Simulation summary

Compound, Symmetry, System, Functional, Remark, Result
monoclinic Ru2Ni2Sr2Si3Ge, No. 5, +1.5% (001) biaxial strain, HSE06, -, average DOS within approximately ±0.2 eV of the Fermi level 0.246 states/eV per atom; total energy per atom referenced to zero strain 4.581 meV per atom; avg. in-plane stress (+ = tension) 2.652 GPa
cubic AlCo2Mn, No. 225, -, AM05, without LO-TO splitting, top zone-centre optical mode 364 cm^-1
tetragonal Sc4SiSe3, No. 139, -, PET-OMAD-S (machine-learned potential), -, lowest zone-center optical phonon frequency (negative if imaginary) 90.90 cm^-1
L12 Cu3Al, No. 221, at 3 gigapascals, r2SCAN, -, theoretical VBM–CBM gap 0.00 eV
monoclinic Pt2SrBa3I2, No. 6, -, PBEsol, -, theoretical VBM–CBM gap 0.00 eV
monoclinic KBrF2, No. 12, -, AFQMC, -, cohesive energy Ec 2.815 eV/atom
rhombohedral CdK4P2, No. 166, -, PBEsol, -, elastic constant C13 8.36 GPa; elastic constant C33 42.68 GPa; elastic constant C44 5.84 GPa; ν (Hill average) 0.288; polycrystalline P-wave velocity 3.625 km s⁻¹; polycrystalline transverse sound velocity 1.979 km s⁻¹
trigonal InZrHfN, No. 164, -, r2SCAN, -, D_calc 9.674 g cm⁻³; mean nearest-neighbour (NN) spacing 2.466 angstrom; unit-cell edge length a 3.265 angstrom; c-axis length 14.82 angstrom; mean bond length between the Zr site and its 3 nearest neighbours 2.271 angstrom